Simulation summary

Formula & Symmetry & System & Theory & Remark & Result & experiment \\
\hline
WTe$_3$ & Cmcm, #63 & [001], [100] shear strain component = +3.6% & BEEF-vdW & - & electronic DOS in a window of about ±0.2 eV centered on the Fermi energy 0.407 states/eV per atom; energy relative to the unstrained structure 5.719 meV per atom; shear component of the stress tensor 1.878 GPa & - \\
rhombohedral LaCuO$_3$ & - & - & MS-B86bl & - & electronic DOS in a window of about ±0.2 eV centered on the Fermi energy 0.261 states/eV per atom & - \\
HfIrFeB$_2$ & I$\bar{4}$m2, #119 & - & DFT (LDA) & - & electronic DOS in a window of about ±0.2 eV centered on the Fermi energy 0.574 states/eV per atom & - \\
B1-MoN & Fm$\bar{3}$m, #225 & - & MS1 & - & electronic DOS in a window of about ±0.2 eV centered on the Fermi energy 0.824 states/eV per atom; average Fermi velocity 6.096 10⁵ m/s; relative energy E$_{rel}$ (reference: P63/mmc structure) 434.4 meV per atom & - \\
WN & Pnma & - & DFT (r2SCAN) & - & electronic DOS in a window of about ±0.2 eV centered on the Fermi energy 0.378 states/eV per atom; G$_H$ 215.5 GPa; Hill-averaged Young's modulus 541.8 GPa; Poisson's ratio (Hill) 0.257; longitudinal wave speed c$_L$ in a polycrystal 6.407 km s⁻¹; v$_t$ (polycrystal) 3.663 km s⁻¹ & WN (phase not stated): Young's modulus 390 GPa (single crystal) \\
Mo$_2$CoGe & F$\bar{4}$3m, #216 & - & DFT (r2SCAN) & - & electronic DOS in a window of about ±0.2 eV centered on the Fermi energy 0.601 states/eV per atom; average Fermi velocity 3.379 10⁵ m/s; degree of spin polarisation around E$_F$ 33.20 %; maximum spin magnetic moment on a single atom 1.294 μ_B & - \\
Ti$_5$Al$_2$C$_3$ & R$\bar{3}$m, #166 & - & vdW-DF-cx & - & electronic DOS in a window of about ±0.2 eV centered on the Fermi energy 0.344 states/eV per atom & - \\
Fe$_6$BGe$_2$ & P$\bar{6}$2m, #189 & - & hybrid DFT (HSE06) & - & electronic DOS in a window of about ±0.2 eV centered on the Fermi energy 0.316 states/eV per atom; degree of spin polarisation around E$_F$ -14.61 %; maximum spin magnetic moment on a single atom 3.047 μ_B & - \\
Hf$_2$Nb$_2$WC$_5$ & R3m, #160 & biaxially strained by +0.8% in the (0001) plane & DFT (r2SCAN) & - & electronic DOS in a window of about ±0.2 eV centered on the Fermi energy 0.258 states/eV per atom; energy relative to the unstrained structure 2.812 meV per atom; avg. in-plane stress (+ = tension) 4.773 GPa & - \\
Pt$_5$Au & P$\bar{6}$2m, #189 & constrained to the Pt$_5$Cu lattice & DFT (r2SCAN) & - & electronic DOS in a window of about ±0.2 eV centered on the Fermi energy 1.552 states/eV per atom; G$_H$ 50.73 GPa; Hill-averaged Young's modulus 144.7 GPa; elastic modulus C$_{11}$ 411.7 GPa; elastic modulus C$_{12}$ 329.5 GPa; elastic modulus C$_{13}$ 253.6 GPa & - \\
ScTiFe$_2$C & P4/mmm, #123 & constrained to the ScMnFe$_2$C lattice & DFT (PBEsol) & doubtful & electronic DOS in a window of about ±0.2 eV centered on the Fermi energy 0.887 states/eV per atom; maximum spin magnetic moment on a single atom 0.000 μ_B & - \\
Mn3Fe2Co2 & R3m & - & r2SCAN+rVV10 & - & electronic DOS in a window of about ±0.2 eV centered on the Fermi energy 1.416 states/eV per atom & - \\